Computed values

La6SnAs2Se3 in C2/m by r2SCAN+rVV10 => volume-normalized absorption cross section of a small nanosphere in water (400–700 nm) 13 μm²/μm³, volume-normalized absorption cross section of a small nanosphere in water (700–1350 nm) 12 μm²/μm³